Simulation summary

- SrNiSeO6 [P312, trigonal]: HSE06 mean atomic volume 12 A^3/atom
- In3CuO [P4/mbm]: r2SCAN-L optical reflectance for 589 nm light 67.25 %, refractive index at 589 nm 2.018, extinction coefficient k at 589 nm 3.942, refractive index at 193 nm 0.808, extinction coefficient k at 193 nm 1.701
- Bi2Te3 [R-3c, rhombohedral]: WC theoretical smallest direct gap 0.581 eV; vs measured: Bi2Te3 (R-3m): smallest direct gap = 0.18 eV
- NbBSe [R-3m]: HSE06 DOS near EF (about ±0.2 eV) 0.151 states/eV per atom
- GaBi [P2/m, monoclinic]: PBEsol DOS near EF (about ±0.2 eV) 0.482 states/eV per atom, average vF 10.05 10⁵ m/s
- Ti2Ir [I4/mcm, tetragonal]: PET-OMAD-S (machine-learned potential) lowest Γ-point phonon frequency excluding acoustic modes (imaginary reported as negative) 77.40 cm-1
- NaCu2VSe4 [P-42m, tetragonal]: r2SCAN mean atomic volume 28 A^3/atom
- La4CoRh5Sn4 [Pm, monoclinic]: PBEsol (remark: doubtful: the average over energy may be far from the value at the Fermi level itself, and can even change the other way) DOS near EF (about ±0.4 eV) 0.674 states/eV per atom
- rock-salt InSe: SCAN+rVV10 enthalpy of formation -0.5 eV/atom; vs measured: InSe (phase not stated): formation enthalpy = -118 kJ/mol, or -0.6115 eV/atom (298.15 K)
- ordered In0.75Ga0.25N [R-3m, rhombohedral], at 7.5 GPa: SCAN0 theoretical smallest direct gap 2.789 eV
- FeSeO [P21/c], -1.2% biaxial strain in the (100) plane: HSE06 maximum first-shell bond length around selenium 2.373 Å, out-of-plane strain normal to (100) 0.526 %
- BaSrRu2O6 [Imm2], -0.75% uniaxial strain along [001]: r2SCAN net magnetic moment μ 0.4 μB per atom
- Ag2PbS3 [Cc]: r2SCAN enthalpy of formation -0.2 eV/atom
- NbCoCu4 [F-43m, cubic], -1.5% biaxial strain in the (001) plane: SevenNet-l3i5 (machine-learned potential) mean atomic volume 13 A^3/atom
- iodide of Millon's base (Hg2NI), on the lattice of Hg2NBr: PBEsol hole effective mass (harmonic mean over directions) 0.521 m_e
- Hf4TiC5 [R-3m], on the lattice of Ta4TiC5: r2SCAN DOS near EF (about ±0.2 eV) 0.127 states/eV per atom
- Sr2YInTe4 [P2/m]: r2SCAN enthalpy of formation -1.5 eV/atom
- A15 V3Ge [Pm-3n], +5.4% shear strain between [110] and [001]: r2SCAN average distance from each atom to its closest neighbor 2.433 Å, shortest V–X distance (X in the first shell) 2.362 Å, maximum first-shell bond length around vanadium 3.031 Å
- NiAg6Al [P4/mmm, tetragonal]: EAM (force field) mean atomic volume 16 A^3/atom
- PtVMoS6 [Cm, monoclinic]: LDA DOS near EF (about ±0.2 eV) 0.345 states/eV per atom
- VB3 [R-3m, rhombohedral], -0.8% uniaxial strain along [1-100]: r2SCAN lattice parameter c 25.01 Å, crystal density 4.482 g/cm3, average distance from each atom to its closest neighbor 1.818 Å, shortest B–X distance (X in the first shell) 1.685 Å, maximum first-shell bond length around boron 2.148 Å, avg. transverse strain εT 0.112 %
- Ag2AlGaSe4 [I-4, tetragonal]: PET-MAD-S 1.6+D3(BJ) (machine-learned potential) elastic stiffness constant C44 21.66 GPa, VRH Poisson's ratio 0.363, polycrystalline longitudinal sound velocity 3.837 km/s, vt (polycrystal) 1.780 km/s, Debye characteristic temperature from elastic data 206.1 K
- LuScSi [I4/mmm]: r2SCAN mean atomic volume 22 A^3/atom
- GaIn2N3 [Amm2]: PBEsol theoretical bandgap energy 0.0 eV